{"compound": "Co(CO)3(NO) adsorbed on the (111) facet of CoSi2 with Si as the terminating layer", "method": "rev-vdW-DF2", "maximum Co-C bond length within the adsorbate [angstrom]": 1.80, "C-O bond length of the adsorbed species [angstrom]": 1.15, "Co-N bond length of the adsorbed species [angstrom]": 1.65, "N-O bond length of the adsorbed species [angstrom]": 1.16}